First-principles data

Formula	Symmetry	System	Theory	Result
TlZnB5O10	P21/c	(10-2) surface	r²SCAN	surface formation energy 0.95 J m-2
Ba20OTe19	P-1	-	r2SCAN+rVV10	E_hull (compound itself excluded from the hull) 41 meV per atom
LiYMo6Se8	P1	-	HSE06	computed bandgap energy 1.55 eV
Hg3Zn2Be5Te10	I-4	-	G0W0 with spin-orbit coupling	computed bandgap energy 2.13 eV